formula, space group, method, remark, mixing energy relative to SnSi4C5 and TiSi4C5 in the R3m structure [meV/atom]
TiSnSi8C10, "Pm, #6", DFT (PBE), doubtful: it includes the strain energy of another functional's geometry, -13.43